{"compound": "Cd2Si2PAs3", "space_group": "C2", "method": "r²SCAN+SOC", "mean electron mass [m_e]": 0.13}
{"compound": "monoclinic titanium dioxide (TiO₂)", "space_group": "C2/m", "expt.": "TiO2 (anatase, I41/amd): band gap = 3.2 eV", "method": "HSE", "computed band gap [eV]": 4.00}
{"compound": "orthorhombic NiPtScZn", "space_group": "F222", "method": "DFT-LDA", "density of states within about 0.4 eV of the Fermi level [states/eV per atom]": 0.449}
{"compound": "rhombohedral Br₂HK", "space_group": "R3̄m", "method": "HSE", "remark": "without LO-TO splitting", "top optical phonon [cm-1]": 708}